{"compound": "Cd2ZnTe3", "space_group": "Cc, #9", "system": "As at the Te position (site 2 of 3), 1/18 substitution", "method": "PET-MAD-S 1.6 (machine-learned potential)", "substitutional energy [eV]": 1.06}
{"compound": "Sc4BiSb2", "space_group": "I-42d, #122", "system": "Cd at the Sb position, 1/8 substitution", "method": "OFR2", "remark": "doubtful: it includes the strain energy of another functional's geometry", "substitutional energy [eV]": 1.96}
{"compound": "CsKNa2Te2", "space_group": "C2/m, #12", "system": "Hg at the Na position, 1/8 substitution", "method": "PBEsol", "substitutional energy [eV]": 1.57}
{"compound": "TaS4", "space_group": "C2/c, #15", "system": "Se at the S position (site 4 of 4), 1/32 substitution", "method": "r²SCAN+D3(BJ)", "substitutional energy [eV]": 0.29}
{"compound": "PdSO4", "space_group": "C2/c, #15", "system": "H at the O position (site 2 of 2), 1/32 substitution", "method": "r2SCAN", "remark": "doubtful: it includes the strain energy of another functional's geometry", "substitutional energy [eV]": 2.97}
{"compound": "cubic antiperovskite Ca3GeO", "space_group": "Pm-3m", "system": "W substituting for Ca, 1 in 24", "method": "PBEsol", "remark": "doubtful", "substitutional energy [eV]": 5.41}
{"compound": "MgCd2Hg4Te7", "space_group": "Cm", "system": "Sb substituting for Te (next to 3 Cd and 1 Hg), 1 in 21", "method": "r²SCAN+D3(BJ)-ATM+SOC", "remark": "doubtful: it includes the strain energy of another functional's geometry", "substitutional energy [eV]": 1.30}
{"compound": "SrLaFeSnO6", "space_group": "Pc, #7", "system": "Zn at the Fe position, 1/4 substitution", "method": "AM05", "remark": "not the ground state; doubtful: it includes the strain energy of another functional's geometry", "substitutional energy [eV]": 0.06}